An In atom (bonded to 5 O; to 6 O without the defect; 2.56 Å from the defect) at an O vacancy (charge 0; the missing O was bonded to 3 In; nearest metals In at 1.5 Å, In at 2.2 Å, In at 2.6 Å, In at 3.5 Å and Zn at 3.5 Å) in amorphous oxide with a metal composition of In:Ga:Zn = 5:1:6 was studied in r²SCAN (remark: not checked against measurements; a learned potential made the glass; includes a lasting rearrangement of the glass; with the core hole its sign may differ), where its In 1s binding energy shift in the initial-state approximation, relative to the In mean in the pristine film equals 0.15 eV and its initial-state indium 1s core-electron binding energy minus that of the same atom without the defect equals 0.53 eV.
Within HISS, a near-interface H interstitial at Al2O3 on In0.5Ga0.5As(110) (0.2 Å into the amorphous Al2O3 from interface 2, the lower (110) face of In0.5Ga0.5As against Al2O3, bonded to 1 As at charge +1, bonded to 1 Al + 1 Ga at charge -1) (remark: one site in one model; a metastable level in HSE06; includes a wider rearrangement of the stack; the H stays a proton, with its electrons on the stack's own atoms; the same calculation in HSE06 missed its lab check) is found to have a defect transition level (0/-1) above E_V of In0.5Ga0.5As of 0.10 eV.
An As dopant on a Ga site in monoclinic Ga2O3 (charge +1, spin 1/2, on the Ga site with 4 O at a mean 1.84 Å, about Cs symmetry, nucleus: As with 4 O at 1.77 to 1.92 Å, part of the defect and with the most spin) was studied in r2SCAN on HSE06 geometries (remark: this charge is never the stable one; the isotropic part lacks core polarization; in a test radical the isotropic part was over 25% off the all-electron value), where its ⁷⁵As isotropic hyperfine coupling constant a_iso equals 4558 MHz and its ⁷⁵As dipolar hyperfine coupling A_dip (A∥ = A_iso + 2A_dip) equals 56.4 MHz.
Within PBEsol on r2SCAN geometries, Mo diffusion via vacancies in cubic AuAl2 (Fm-3m, no. 225) (substitutional on the Al site, paired with V_Al) (remark: not checked against measurements; may not be converged with the cell's size; a moment differs between the k-meshes) is found to have an impurity–vacancy binding energy (positive if attractive) of 1.21 eV.
Within HSE06 on r2SCAN geometries, an H atom (neighbours In at 1.76 Å (which has 3 O), Zn at 2.09 Å (4 O); nearest O at 2.40 and 2.58 Å) at an O vacancy with one H 2.7 Å away (charge 0; as H on metal; the missing O was bonded to 2 In and 1 Zn; the metals nearest to the vacant site are In at 1.7 Å, Zn at 2.1 Å, In at 2.2 Å, In at 3.1 Å and Zn at 3.7 Å) in amorphous ternary oxide containing indium and zinc in a mole ratio of 1 to 1 (remark: a learned potential made the glass; this form is never the stable one in HSE06) is found to have a spin-up minus spin-down s-electron count in the atomic PAW sphere of 0.060 electrons.
Within PBEsol (partly with r2SCAN force constants) + T-matrix and Boltzmann transport, Li on Ga's site in wurtzite GaN (P63mc) (neutral, 2 unpaired electrons, 1e20 defects/cm³) (remark: the same calculation in r2SCAN missed its lab check; leaves out scattering by the defect's spin or reorientation; the change in the bonds probably reaches beyond the atoms calculated; from a small supercell, whose images affect the defect strongly; sensitive to a small gap between the defect's levels) is found to have a mode-averaged phonon-defect scattering rate at ν = 1 THz of 0.33 ns⁻¹, a mode-averaged phonon-defect scattering rate at ν = 1.5 THz of 1.6 ns⁻¹, a mode-averaged phonon-defect scattering rate at ν = 2 THz of 4.7 ns⁻¹, a mode-averaged phonon-defect scattering rate at ν = 3 THz of 22 ns⁻¹, a mode-averaged phonon-defect scattering rate at ν = 4 THz of 69 ns⁻¹ and a mode-averaged phonon-defect scattering rate at ν = 6 THz of 80 ns⁻¹.
Within RPBE on r2SCAN geometries, Fe diffusion via vacancies in trigonal Ta2C (P-3m1, no. 164) (substitutional on the Ta site, paired with V_Ta) is found to have a magnetic moment of the iron atom in the minimum-energy configuration of 2.21 Bohr magnetons.
Pt on Al's site in α-Al2O3 (R-3c) (net spin 1 μB at charge -2 and 0 μB at charge -3) was studied in DD-r2SCAN (remark: one charge is never the lowest (negative U); such barriers missed their lab check, and real ones can be far lower), where its ΔE_b for electron capture, q = -2 (classical, from potential energy curves along the configuration coordinate) equals 0.25 eV and its non-radiative electron-capture barrier by Marcus theory, starting from charge state -2 equals 0.17 eV.